Calculated properties

formula, symmetry, expt., functional, lattice constant a [Å], lattice constant c [Å]
rutile CrO2, P42/mnm, "a = 4.423, c = 2.917 Å (rutile, diffraction)", B3LYP, 4.412, 2.941